Simulation summary

amorphous In-Ga-Zn oxide (In:Ga:Zn = 1:3:6), Zn atom (neighbours O at 1.90 and 1.92 Å; nearest metal Zn at 2.83 Å; 1.67 Å from the defect) with the most spin in its sphere at an O vacancy (charge +1; the missing O was bonded to 1 Ga and 3 Zn; nearest metals Zn at 1.7 Å, Zn at 1.7 Å, Zn at 2.5 Å, Ga at 2.8 Å and Zn at 3.1 Å) by r2SCAN (remark: a learned potential made the glass; this form is never the stable one in HSE06) → net s spin on the atom (in its PAW sphere) 0.098 electrons, net p spin on the atom (in its PAW sphere) 0.061 electrons, net d spin on the atom (in its PAW sphere) 0.003 electrons
Sn at the Σ17 (530)[001] symmetric tilt grain boundary in bcc Mo, one solute atom per 0.87 nm² by RPBE (remark: only its sign in r2SCAN was checked against measurements) → Rice-Wang change in the work of separation per solute atom (negative if embrittling) (solute at its most stable site on either fracture surface) -2.01 eV
GaAs, yttrium incorporated on the gallium sublattice by DD-RSH-CAM → distance from the Y atom to its nearest neighbour, As (charge 0) 2.66 Å, displacement of the Y atom from the lattice site (charge 0) 0.28 Å
low-density amorphous InGaZnO4 (4.75 g/cm³), H atom (of a hydroxyl; nearest O at 0.975 and 1.91 Å; its O has Ga at 1.83 Å (which has 4 O), Zn at 2.01 Å (4 O)) at interstitial H (charge -1; as a hydroxyl; nearest metals Ga at 2.3 Å, Zn at 2.4 Å, In at 2.6 Å, Zn at 2.9 Å and In at 3.0 Å) by LAK on r²SCAN geometries (remark: such values missed their lab check, which had only other elements; a learned potential made the glass; metals trap two of the electrons, and in HSE06 such forms are almost never as stable as charge +1) → quadrupole coupling C_Q of ²H 0.265 MHz, field-gradient asymmetry η 0.05